## the gas-phase dissociative ionization e⁻ + C2F3I → C2F3 + I⁺ + 2 e⁻, parent molecule: trifluoroiodoethylene
r2SCAN-D4//ωB97X-D3(BJ) results
reaction threshold energy from thermochemistry at 0 K: 13.16 eV

## dissociative ionization of gaseous PS by electron impact to form P⁺ + S + 2 e⁻
r2SCAN-D4//ωB97X-D3(BJ) results
remark: not checked against measurements
reaction threshold energy from thermochemistry at 0 K: 15.17 eV

## reaction Ru(OH)4(g) + e⁻ → Ru(OH)3(g) + OH⁺(g) + 2e⁻
ωB97M-V//ωB97X-D3(BJ) results
remark: not checked against measurements
reaction threshold energy from thermochemistry at 0 K: 15.77 eV

## gas-phase dissociative ionization e⁻ + AlH2Me → AlHMe + H⁺ + 2 e⁻
CCSD(T)//ωB97X-D3(BJ) results
remark: not checked against measurements
reaction threshold energy from thermochemistry at 0 K: 17.22 eV

## gas-phase ion-pair formation e⁻ + Ru(acac) → Ru⁺ + acac⁻ + e⁻, acac: acetylacetonato
PBE0-D3(BJ)//ωB97X-D3(BJ) results
remark: not checked against measurements; a ground state's spin is unsure; an atom's spin-orbit lowering may be too small
reaction threshold energy from thermochemistry at 0 K: 7.83 eV

## OAc⁺ (isomerized) + Sn + 2e⁻ channel in electron-impact ionization of gas-phase Sn(OAc)
B2GP-PLYP-D3(BJ)//ωB97X-D3(BJ) results
remark: not checked against measurements; an atom's spin-orbit lowering may be too small
reaction threshold energy from thermochemistry at 0 K: 11.67 eV

## gas-phase dissociative ionization e⁻ + Ti(OiPr)2 → Ti(OiPr) + OiPr⁺ (rearranged) + 2 e⁻
PBE0-D3(BJ)//ωB97X-D3(BJ) results
remark: not checked against measurements; a ground state's spin is unsure
reaction threshold energy from thermochemistry at 0 K: 10.50 eV

## gas-phase EI fragmentation VOCl3 + e⁻ → [VOCl2]⁺ + Cl + 2e⁻
B2GP-PLYP-D3(BJ)//ωB97X-D3(BJ) results
remark: not checked against measurements
reaction threshold energy from thermochemistry at 0 K: 13.04 eV